* the gas-phase dissociative ionization e⁻ + BOCl2 → BCl2 + O⁺ + 2 e⁻: B2GP-PLYP-D3(BJ)//ωB97X-D3(BJ) (remark: not checked against measurements) reaction threshold energy from thermochemistry at 0 K 19.34 eV